DFT results

tetragonal MnFe4Pd2Ni [P4/mmm, tetragonal], +1.2% uniaxial strain along [100] | TPSS | net magnetic moment 2.02 μB per atom
trigonal CoPt2Cu2 [P-3m1, trigonal], +2.4% uniaxial strain along [0001] | AM05 | net magnetic moment 0.43 μB per atom
monoclinic Ni3AgCu4 [P2/m, monoclinic] | mBEEF | net magnetic moment 0.18 μB per atom
Y2MnCuSi4 [Amm2], on the lattice of La2MnCuSi4 | PBEsol+SOC | net magnetic moment 0.23 μB per atom